DFT results

Pt5Cu4(100) in I4/mmm, #139, 16.1 Å thick film / MEAM (force field) / surface energy γ: 1.71 J/m2